Relaxed structures from a DFT study of P on Ir's site at the 1/2⟨110⟩ 60° dislocation in Ir (Fm-3m)

They can include metastable forms and reference structures, such as a clean host or a free molecule. Learned potentials proposed many of the starting structures, and made any amorphous part.

The defect in the dipole's cell (Ir629P), relaxed in PBEsol with the first 423 atoms held:
630
Lattice="41.2196 0 -0.6772 1.2199 26.5685 0.7014 0 0 8.1259" pbc="T T T"
Ir 24.336 1.26 -0.314
Ir 35.643 3.057 -0.193
Ir 30.854 3.17 -0.224
Ir 26.027 3.374 -0.24
Ir 32.51 5.323 -0.163
Ir 27.737 5.492 -0.171
Ir 22.82 5.698 -0.175
Ir 40.429 3.069 -0.131
Ir 37.247 5.254 -0.142
Ir 34.148 7.5 -0.118
Ir 38.822 7.468 -0.115
Ir 29.502 7.641 -0.119
Ir 24.94 7.872 -0.109
Ir 20.484 8.04 -0.073
Ir 26.536 10.019 -0.053
Ir 16.011 7.983 0.024
Ir 21.998 10.23 -0.01
Ir 23.564 12.403 0.025
Ir 17.475 10.246 0.074
Ir 19.005 12.484 0.07
Ir 15.953 14.682 0.139
Ir 20.551 14.695 0.09
Ir 22.118 16.889 0.12
Ir 12.946 10.178 0.213
Ir 14.444 12.432 0.158
Ir 11.351 14.57 0.23
Ir 23.715 19.074 0.159
Ir 11.497 7.925 0.259
Ir 9.859 12.287 0.304
Ir 23.893 25.694 0.313
Ir 8.376 9.992 0.387
Ir 5.27 12.09 0.448
Ir 6.76 14.384 0.36
Ir 2.274 7.549 0.544
Ir 6.922 7.704 0.468
Ir 3.773 9.811 0.503
Ir 2.463 0.949 0.604
Ir 3.997 3.19 0.607
Ir 0.762 5.301 0.563
Ir 5.506 5.436 0.586
Ir 7.292 1.122 0.678
Ir 8.803 3.365 0.669
Ir 10.305 5.602 0.677
Ir 12.145 1.304 0.775
Ir 17.028 1.386 0.948
Ir 13.699 3.519 0.879
Ir 21.9 1.357 1.022
Ir 18.641 3.585 1.041
Ir 26.766 1.15 1.052
Ir 28.447 3.265 1.122
Ir 23.597 3.489 1.104
Ir 15.245 5.711 1.092
Ir 38.034 3.048 1.187
Ir 34.88 5.274 1.2
Ir 39.614 5.263 1.228
Ir 30.131 5.398 1.186
Ir 25.317 5.599 1.183
Ir 20.22 5.746 1.175
Ir 36.484 7.469 1.239
Ir 41.159 7.496 1.235
Ir 31.819 7.558 1.235
Ir 27.206 7.746 1.238
Ir 18.258 8.008 1.315
Ir 22.705 7.995 1.259
Ir 28.818 9.905 1.289
Ir 24.265 10.141 1.319
Ir 19.733 10.259 1.379
Ir 25.842 12.299 1.363
Ir 21.284 12.469 1.398
Ir 22.851 14.649 1.43
Ir 5.482 23.209 1.39
Ir 6.988 25.452 1.382
Ir 13.752 7.978 1.495
Ir 15.216 10.219 1.49
Ir 16.726 12.467 1.462
Ir 13.652 14.636 1.533
Ir 18.251 14.704 1.465
Ir 24.428 16.827 1.468
Ir 15.171 16.891 1.512
Ir 19.802 16.921 1.481
Ir 12.038 19.034 1.535
Ir 16.707 19.131 1.51
Ir 21.382 19.122 1.511
Ir 8.789 21.141 1.481
Ir 13.537 21.285 1.504
Ir 18.272 21.353 1.531
Ir 10.291 23.387 1.456
Ir 15.081 23.522 1.514
Ir 11.82 25.629 1.454
Ir 12.154 12.372 1.579
Ir 9.054 14.484 1.645
Ir 10.546 16.768 1.584
Ir 7.398 18.868 1.626
Ir 23.007 21.306 1.554
Ir 24.653 23.467 1.613
Ir 19.867 23.557 1.579
Ir 16.652 25.742 1.564
Ir 21.483 25.749 1.647
Ir 9.222 7.81 1.74
Ir 10.664 10.097 1.656
Ir 7.565 12.187 1.735
Ir 5.95 16.577 1.71
Ir 26.309 25.604 1.682
Ir 6.079 9.893 1.807
Ir 4.466 14.286 1.794
Ir 0.049 0.886 1.904
Ir 1.602 3.119 1.934
Ir 3.131 5.362 1.928
Ir 4.603 7.618 1.871
Ir 1.461 9.747 1.895
Ir 2.972 12.011 1.86
Ir 4.875 1.031 1.997
Ir 6.399 3.274 1.99
Ir 7.892 5.521 1.958
Ir 9.719 1.218 2.072
Ir 11.224 3.461 2.081
Ir 14.583 1.353 2.225
Ir 19.468 1.397 2.347
Ir 16.165 3.555 2.34
Ir 12.782 5.647 2.277
Ir 24.336 1.26 2.395
Ir 21.138 3.581 2.435
Ir 35.643 3.057 2.515
Ir 30.854 3.17 2.485
Ir 26.027 3.374 2.469
Ir 32.51 5.323 2.546
Ir 27.737 5.492 2.538
Ir 17.706 5.741 2.507
Ir 22.82 5.698 2.534
Ir 40.429 3.069 2.577
Ir 37.247 5.254 2.567
Ir 34.148 7.5 2.59
Ir 38.822 7.468 2.594
Ir 29.502 7.641 2.589
Ir 24.94 7.872 2.6
Ir 20.484 8.04 2.636
Ir 16.011 7.983 2.732
Ir 26.536 10.019 2.656
Ir 21.998 10.23 2.698
Ir 23.564 12.403 2.733
Ir 4.559 25.355 2.693
Ir 17.475 10.246 2.783
Ir 19.005 12.484 2.778
Ir 15.953 14.682 2.848
Ir 20.551 14.695 2.799
Ir 17.486 16.921 2.847
Ir 22.118 16.889 2.828
Ir 6.395 21.055 2.807
Ir 11.166 21.22 2.848
Ir 7.888 23.301 2.78
Ir 12.688 23.464 2.837
Ir 9.407 25.544 2.772
Ir 12.946 10.178 2.922
Ir 14.444 12.432 2.867
Ir 11.351 14.57 2.938
Ir 12.857 16.839 2.896
Ir 9.711 18.96 2.923
Ir 14.371 19.093 2.871
Ir 19.045 19.142 2.863
Ir 23.715 19.074 2.867
Ir 15.905 21.333 2.87
Ir 20.639 21.343 2.898
Ir 17.475 23.554 2.904
Ir 14.233 25.7 2.857
Ir 11.497 7.925 2.968
Ir 9.859 12.287 3.013
Ir 8.244 16.68 2.993
Ir 22.258 23.529 2.953
Ir 23.893 25.694 3.022
Ir 19.07 25.762 2.969
Ir 8.376 9.992 3.096
Ir 6.76 14.384 3.069
Ir 5.106 18.754 3.079
Ir 6.922 7.704 3.177
Ir 3.773 9.811 3.212
Ir 5.27 12.09 3.156
Ir 2.463 0.949 3.312
Ir 3.997 3.19 3.316
Ir 0.762 5.301 3.272
Ir 5.506 5.436 3.295
Ir 2.274 7.549 3.253
Ir 7.292 1.122 3.386
Ir 8.803 3.365 3.377
Ir 10.305 5.602 3.386
Ir 12.145 1.304 3.484
Ir 13.699 3.519 3.587
Ir 17.028 1.386 3.657
Ir 21.9 1.357 3.731
Ir 18.641 3.585 3.749
Ir 26.766 1.15 3.761
Ir 28.447 3.265 3.831
Ir 23.597 3.489 3.813
Ir 15.245 5.711 3.801
Ir 38.034 3.048 3.895
Ir 34.88 5.274 3.908
Ir 39.614 5.263 3.937
Ir 30.131 5.398 3.894
Ir 25.317 5.599 3.892
Ir 20.22 5.746 3.883
Ir 36.484 7.469 3.947
Ir 41.159 7.496 3.944
Ir 31.819 7.558 3.943
Ir 27.206 7.746 3.947
Ir 18.258 8.008 4.023
Ir 22.705 7.995 3.968
Ir 28.818 9.905 3.998
Ir 24.265 10.141 4.028
Ir 19.733 10.259 4.088
Ir 25.842 12.299 4.071
Ir 21.284 12.469 4.106
Ir 22.851 14.649 4.139
Ir 5.482 23.209 4.098
Ir 6.988 25.452 4.091
Ir 13.752 7.978 4.203
Ir 15.216 10.219 4.199
Ir 16.726 12.467 4.17
Ir 13.652 14.636 4.241
Ir 18.251 14.704 4.174
Ir 24.428 16.827 4.177
Ir 15.171 16.891 4.221
Ir 19.802 16.921 4.19
Ir 12.038 19.034 4.244
Ir 16.707 19.132 4.218
Ir 21.382 19.122 4.219
Ir 8.789 21.141 4.19
Ir 13.537 21.285 4.213
Ir 18.272 21.353 4.239
Ir 10.291 23.387 4.164
Ir 15.081 23.522 4.222
Ir 11.82 25.629 4.163
Ir 12.154 12.372 4.288
Ir 10.546 16.768 4.292
Ir 7.398 18.868 4.335
Ir 23.007 21.306 4.263
Ir 24.653 23.467 4.322
Ir 19.867 23.557 4.287
Ir 16.652 25.742 4.273
Ir 9.222 7.81 4.449
Ir 10.664 10.097 4.365
Ir 7.565 12.187 4.444
Ir 9.054 14.484 4.353
Ir 5.95 16.577 4.419
Ir 26.309 25.604 4.39
Ir 21.483 25.749 4.355
Ir 6.079 9.893 4.516
Ir 4.466 14.286 4.503
Ir 0.049 0.886 4.613
Ir 1.602 3.119 4.642
Ir 3.131 5.362 4.637
Ir 4.603 7.618 4.579
Ir 1.461 9.747 4.604
Ir 2.972 12.011 4.569
Ir 4.875 1.031 4.705
Ir 6.399 3.274 4.699
Ir 7.892 5.521 4.667
Ir 9.719 1.218 4.78
Ir 11.224 3.461 4.79
Ir 14.583 1.353 4.933
Ir 16.165 3.555 5.048
Ir 12.782 5.647 4.985
Ir 24.336 1.26 5.103
Ir 19.468 1.397 5.056
Ir 21.138 3.581 5.144
Ir 35.643 3.057 5.224
Ir 30.854 3.17 5.194
Ir 26.027 3.374 5.178
Ir 27.737 5.492 5.246
Ir 17.706 5.741 5.216
Ir 22.82 5.698 5.243
Ir 40.429 3.069 5.286
Ir 32.51 5.323 5.254
Ir 37.247 5.254 5.275
Ir 34.148 7.5 5.299
Ir 38.822 7.468 5.302
Ir 29.502 7.641 5.298
Ir 24.94 7.872 5.308
Ir 20.484 8.04 5.344
Ir 16.011 7.983 5.441
Ir 26.536 10.019 5.365
Ir 21.998 10.23 5.407
Ir 23.564 12.403 5.442
Ir 4.559 25.355 5.402
Ir 17.475 10.246 5.492
Ir 19.005 12.484 5.487
Ir 20.551 14.695 5.508
Ir 22.118 16.889 5.537
Ir 6.395 21.055 5.516
Ir 7.888 23.301 5.489
Ir 12.688 23.464 5.546
Ir 9.407 25.544 5.481
Ir 12.946 10.178 5.63
Ir 14.444 12.432 5.576
Ir 11.351 14.57 5.647
Ir 15.953 14.682 5.556
Ir 12.857 16.839 5.605
Ir 17.486 16.921 5.556
Ir 9.711 18.96 5.631
Ir 14.371 19.093 5.58
Ir 19.045 19.142 5.572
Ir 23.715 19.074 5.576
Ir 11.166 21.22 5.557
Ir 15.905 21.333 5.579
Ir 20.639 21.343 5.607
Ir 17.475 23.554 5.613
Ir 14.233 25.7 5.565
Ir 11.497 7.925 5.676
Ir 9.859 12.287 5.722
Ir 8.244 16.68 5.702
Ir 22.258 23.529 5.662
Ir 23.893 25.694 5.73
Ir 19.07 25.762 5.678
Ir 8.376 9.992 5.804
Ir 6.76 14.384 5.778
Ir 5.106 18.754 5.788
Ir 6.922 7.704 5.885
Ir 3.773 9.811 5.921
Ir 5.27 12.09 5.865
Ir 2.463 0.949 6.021
Ir 3.997 3.19 6.024
Ir 0.762 5.301 5.981
Ir 5.506 5.436 6.003
Ir 2.274 7.549 5.961
Ir 7.292 1.122 6.095
Ir 8.803 3.365 6.086
Ir 10.305 5.602 6.094
Ir 12.145 1.304 6.192
Ir 13.699 3.519 6.296
Ir 17.028 1.386 6.366
Ir 21.9 1.357 6.439
Ir 26.766 1.15 6.47
Ir 28.447 3.265 6.539
Ir 23.597 3.489 6.521
Ir 18.641 3.585 6.458
Ir 15.245 5.711 6.509
Ir 38.034 3.048 6.604
Ir 34.88 5.274 6.617
Ir 39.614 5.263 6.645
Ir 30.131 5.398 6.603
Ir 25.317 5.599 6.6
Ir 20.22 5.746 6.592
Ir 36.484 7.469 6.656
Ir 41.159 7.496 6.652
Ir 31.819 7.558 6.652
Ir 27.206 7.746 6.655
Ir 18.258 8.008 6.732
Ir 22.705 7.995 6.677
Ir 28.818 9.905 6.707
Ir 24.265 10.141 6.737
Ir 19.733 10.259 6.796
Ir 25.842 12.299 6.78
Ir 21.284 12.469 6.815
Ir 22.851 14.649 6.848
Ir 5.482 23.209 6.807
Ir 6.988 25.452 6.799
Ir 13.752 7.978 6.912
Ir 15.216 10.219 6.908
Ir 16.726 12.467 6.879
Ir 18.251 14.704 6.882
Ir 24.428 16.827 6.886
Ir 15.171 16.891 6.929
Ir 19.802 16.921 6.899
Ir 16.707 19.132 6.927
Ir 21.382 19.122 6.928
Ir 8.789 21.141 6.899
Ir 13.537 21.285 6.922
Ir 18.272 21.353 6.948
Ir 10.291 23.387 6.873
Ir 15.081 23.522 6.931
Ir 11.82 25.629 6.871
Ir 12.154 12.372 6.997
Ir 13.652 14.636 6.95
Ir 10.546 16.768 7.001
Ir 7.398 18.868 7.043
Ir 12.038 19.034 6.952
Ir 23.007 21.306 6.971
Ir 24.653 23.467 7.03
Ir 19.867 23.557 6.996
Ir 16.652 25.742 6.982
Ir 10.664 10.097 7.074
Ir 9.054 14.484 7.062
Ir 5.95 16.577 7.128
Ir 26.309 25.604 7.099
Ir 21.483 25.749 7.064
Ir 9.222 7.81 7.158
Ir 6.079 9.893 7.224
Ir 7.565 12.187 7.153
Ir 4.466 14.286 7.211
Ir 0.049 0.886 7.322
Ir 3.131 5.362 7.346
Ir 4.603 7.618 7.288
Ir 1.461 9.747 7.313
Ir 2.972 12.011 7.277
Ir 4.875 1.031 7.414
Ir 1.602 3.119 7.351
Ir 6.399 3.274 7.407
Ir 7.892 5.521 7.376
Ir 9.719 1.218 7.489
Ir 11.224 3.461 7.498
Ir 14.583 1.353 7.642
Ir 12.782 5.647 7.694
Ir 19.468 1.397 7.765
Ir 16.165 3.555 7.757
Ir 21.138 3.581 7.852
Ir 17.706 5.741 7.925
Ir 4.559 25.355 8.11
Ir 6.395 21.055 8.225
Ir 7.888 23.301 8.198
Ir 9.407 25.544 8.19
Ir 12.857 16.839 8.313
Ir 17.486 16.921 8.265
Ir 9.711 18.96 8.34
Ir 14.371 19.093 8.289
Ir 19.045 19.142 8.28
Ir 11.166 21.22 8.266
Ir 15.905 21.333 8.287
Ir 20.639 21.343 8.316
Ir 12.688 23.464 8.254
Ir 17.475 23.554 8.321
Ir 14.233 25.7 8.274
Ir 8.244 16.68 8.411
Ir 22.258 23.529 8.371
Ir 19.07 25.762 8.387
Ir 5.106 18.754 8.497
Ir 34.02 0.871 -0.256
Ir 29.191 1.041 -0.29
Ir 38.845 0.852 -0.189
Ir 35.735 9.689 -0.087
Ir 40.366 9.703 -0.113
Ir 31.111 9.807 -0.073
Ir 37.293 11.893 -0.067
Ir 38.82 14.132 -0.058
Ir 40.33 16.38 -0.084
Ir 41.792 18.627 -0.057
Ir 32.691 11.973 -0.037
Ir 28.121 12.188 -0.006
Ir 34.265 14.141 -0.004
Ir 29.713 14.359 0.035
Ir 35.818 16.326 0.007
Ir 25.147 14.572 0.064
Ir 31.31 16.528 0.085
Ir 26.734 16.743 0.109
Ir 37.204 18.606 0.113
Ir 33.036 18.671 0.19
Ir 28.356 18.904 0.163
Ir 35.215 20.773 0.239
Ir 30.167 21.049 0.215
Ir 25.384 21.239 0.207
Ir 40.24 20.881 0.274
Ir 36.811 23.003 0.348
Ir 31.906 23.163 0.292
Ir 27.055 23.379 0.271
Ir 28.732 25.498 0.34
Ir 3.658 16.48 0.442
Ir 38.459 25.208 0.432
Ir 33.598 25.276 0.379
Ir 0.67 11.954 0.55
Ir 2.17 14.213 0.512
Ir 41.784 23.074 0.471
Ir 36.429 0.846 1.123
Ir 31.609 0.942 1.081
Ir 33.251 3.097 1.145
Ir 41.102 14.162 1.249
Ir 33.419 9.733 1.274
Ir 38.053 9.677 1.257
Ir 34.99 11.916 1.305
Ir 39.591 11.913 1.261
Ir 30.404 12.082 1.333
Ir 36.543 14.108 1.324
Ir 38.055 16.363 1.32
Ir 3.971 20.984 1.346
Ir 2.134 25.278 1.273
Ir 31.985 14.229 1.371
Ir 27.433 14.469 1.405
Ir 33.572 16.355 1.401
Ir 29.029 16.638 1.45
Ir 39.511 18.621 1.39
Ir 30.667 18.791 1.506
Ir 26.044 19 1.514
Ir 32.548 20.938 1.578
Ir 37.803 20.874 1.597
Ir 27.768 21.152 1.568
Ir 29.468 23.277 1.634
P 35.039 18.984 1.713
Ir 34.343 23.041 1.682
Ir 31.158 25.387 1.709
Ir 39.337 23.051 1.75
Ir 36.029 25.217 1.754
Ir 1.378 16.412 1.882
Ir 2.83 18.654 1.852
Ir 40.917 25.245 1.851
Ir 29.19 1.042 2.418
Ir 1.48 20.937 2.435
Ir 34.019 0.872 2.453
Ir 38.853 0.858 2.521
Ir 35.735 9.689 2.621
Ir 40.367 9.702 2.596
Ir 31.111 9.807 2.634
Ir 37.294 11.889 2.637
Ir 38.82 14.135 2.644
Ir 40.325 16.382 2.623
Ir 41.788 18.627 2.644
Ir 32.689 11.97 2.675
Ir 28.12 12.185 2.701
Ir 34.263 14.14 2.705
Ir 29.712 14.356 2.743
Ir 35.803 16.323 2.704
Ir 37.2 18.568 2.724
Ir 3.048 23.115 2.669
Ir 25.147 14.572 2.773
Ir 31.3 16.512 2.787
Ir 26.733 16.743 2.816
Ir 32.947 18.634 2.823
Ir 28.359 18.904 2.862
Ir 30.17 21.049 2.927
Ir 25.381 21.239 2.917
Ir 35.285 20.919 3.026
Ir 40.243 20.885 2.985
Ir 31.901 23.158 2.999
Ir 27.055 23.378 2.981
Ir 28.732 25.498 3.05
Ir 36.877 23.035 3.053
Ir 38.477 25.225 3.142
Ir 33.595 25.277 3.083
Ir 2.171 14.213 3.222
Ir 3.66 16.479 3.152
Ir 41.787 23.075 3.184
Ir 0.67 11.954 3.26
Ir 36.432 0.847 3.832
Ir 31.611 0.937 3.791
Ir 33.251 3.096 3.854
Ir 33.42 9.733 3.983
Ir 38.052 9.682 3.968
Ir 34.99 11.91 4.013
Ir 39.59 11.915 3.969
Ir 30.4 12.071 4.043
Ir 36.545 14.112 4.027
Ir 41.101 14.163 3.955
Ir 38.066 16.36 4.03
Ir 2.133 25.279 3.983
Ir 31.985 14.234 4.079
Ir 27.434 14.469 4.113
Ir 33.564 16.384 4.112
Ir 39.515 18.617 4.067
Ir 3.969 20.983 4.056
Ir 29.022 16.635 4.159
Ir 35.086 18.554 4.249
Ir 30.647 18.786 4.204
Ir 26.055 19.001 4.225
Ir 32.628 20.941 4.289
Ir 37.792 20.858 4.301
Ir 27.77 21.149 4.277
Ir 29.466 23.275 4.343
Ir 34.328 23.069 4.4
Ir 31.155 25.389 4.418
Ir 39.322 23.048 4.459
Ir 36.032 25.218 4.462
Ir 1.377 16.414 4.588
Ir 2.826 18.654 4.562
Ir 40.91 25.242 4.561
Ir 29.188 1.042 5.128
Ir 1.474 20.933 5.143
Ir 34.02 0.873 5.162
Ir 38.849 0.855 5.23
Ir 35.736 9.687 5.33
Ir 40.367 9.703 5.304
Ir 31.112 9.807 5.344
Ir 37.288 11.912 5.346
Ir 40.329 16.38 5.328
Ir 32.69 11.976 5.383
Ir 28.117 12.183 5.41
Ir 34.265 14.142 5.413
Ir 38.823 14.137 5.354
Ir 35.832 16.322 5.432
Ir 41.762 18.631 5.366
Ir 3.043 23.113 5.377
Ir 29.712 14.354 5.453
Ir 25.148 14.572 5.481
Ir 31.293 16.515 5.5
Ir 26.734 16.744 5.525
Ir 37.314 18.568 5.494
Ir 32.866 18.645 5.559
Ir 28.382 18.904 5.583
Ir 30.176 21.048 5.631
Ir 25.378 21.239 5.625
Ir 35.193 20.871 5.679
Ir 40.225 20.883 5.693
Ir 31.897 23.162 5.708
Ir 27.054 23.378 5.689
Ir 36.827 23.012 5.767
Ir 33.599 25.274 5.799
Ir 28.731 25.497 5.757
Ir 2.17 14.213 5.93
Ir 3.658 16.478 5.86
Ir 41.783 23.071 5.892
Ir 38.463 25.214 5.852
Ir 0.67 11.954 5.968
Ir 36.43 0.845 6.541
Ir 31.61 0.942 6.498
Ir 33.251 3.097 6.563
Ir 33.42 9.732 6.692
Ir 38.051 9.681 6.673
Ir 34.991 11.91 6.722
Ir 39.59 11.915 6.676
Ir 30.399 12.07 6.749
Ir 36.548 14.1 6.738
Ir 41.1 14.163 6.667
Ir 38.079 16.35 6.744
Ir 2.131 25.277 6.692
Ir 31.984 14.232 6.79
Ir 27.433 14.47 6.823
Ir 33.562 16.383 6.827
Ir 35.104 18.492 6.803
Ir 39.516 18.628 6.836
Ir 3.974 20.984 6.765
Ir 29.023 16.636 6.871
Ir 26.05 19 6.929
Ir 30.669 18.796 6.953
Ir 32.591 20.932 6.981
Ir 37.775 20.857 7.002
Ir 27.773 21.151 6.984
Ir 34.341 23.035 7.109
Ir 29.471 23.276 7.052
Ir 31.159 25.388 7.123
Ir 39.319 23.042 7.166
Ir 36.029 25.213 7.171
Ir 1.376 16.414 7.296
Ir 2.824 18.655 7.263
Ir 40.908 25.241 7.269
Ir 1.489 20.938 7.854
Ir 3.051 23.116 8.087
